DFT results

Formula  Symmetry  Functional  Remark  Mean AM spin splitting at the HSE06 level [eV]
Fe2O5As  Pnma  a study of an altermagnet's splitting in HSE06 (with r²SCAN+U's k-mesh correction)  from a coarse k-mesh  0.001
MnBi2Cs2S5  Pnma  a test of r²SCAN+rVV10's magnetic order (no splitting calculated)  -  0.000
CoF4  P21/c  a test of r²SCAN+U's magnetic order (no splitting calculated)  -  0.000
RuLiO3  R3c  a study of an altermagnet's splitting in HSE06 (with r²SCAN's k-mesh correction)  -  0.086